| Compound | Space group | Case | Theory | Remark | Change in relaxed work of separation per H atom (bulk-to-surface segregation energy, negative if embrittling) [eV] | Relative change in relaxed work of separation with respect to the pure crystal [%] | Ideal work of separation to form two relaxed surfaces [J/m²] |
|---|---|---|---|---|---|---|---|
| LiTaO3 | R3c | brittle cleavage on a (01-12) plane containing an interstitial hydrogen layer, LiNbO3-type structure, 7.12 H per nm² or 2 per primitive cell of the plane, neutral cell, cut between atomic planes 1.03 Å apart, with Li outermost on one side and O on the other | HSE06 on r2SCAN geometries | not checked against measurements; may depend on the slab's thickness | -1.17 | -68.6 | 0.610 |